Calculations on the neutral Li_i defect in Sc3AlN4 [Pm-3m] (pure-element reservoirs, 32-atom supercell) with PBE yield a formation energy of 2.39 eV. Calculations on the neutral Vac_Al defect (site 2 of 2) in Sc3InAl2N6 [P3m1] (pure-element reservoirs, 48-atom supercell) with PBEsol yield a formation energy of 7.35 eV. With PET-OMat-S (machine-learned potential), we obtain for the neutral Vac_Se defect in Pb2SSe [R-3m] (pure-element reservoirs, 28-atom supercell) a formation energy of 2.23 eV. Calculations on the neutral Hf_Ti defect in Hf3TiN4 [Pm-3m] (pure-element reservoirs, 32-atom supercell) with PET-OMat-S (machine-learned potential) yield a formation energy of -0.13 eV.